Simulation summary

crystal	symmetry	experimental value	method	largest site-resolved magnetic moment [Bohr magnetons]	saturation magnetization [T]	E(lowest non-FM order) − E(FM) [meV per magnetic atom]
CoO	#136	CoO (NaCl type): ordered moment = 3.8 μB (for Co, low temperature, type 2 structure, moment 11.5 deg from [001], neutron diffraction)	r²SCAN+U	2.45	0.00	-54